Crystal; Case; Theory; Remark; Shift in Hf 4f7/2 binding energy from that of Hf bound to 3 N and 5 C in tris(dimethylamido)cyclopentadienylhafnium vapour [eV]
amorphous HfO2 with 6.7 OH per nm²; "Hf atom (in C11H24HfN3; bonded to 3 N and 5 C, and to 2 O of the surface) of reacted HfCp(NMe2)3 (split into C9H17HfN2 (on O) and C2H7N (with H from the slab, with no bond to the surface)), coverage 0.84 per nm²"; HSE06 ΔSCF on r²SCAN+rVV10 geometries; "not checked against measurements; one small patch, and a learned potential made the glass; other products may be lower; less sure for a transition metal in a compound"; -0.46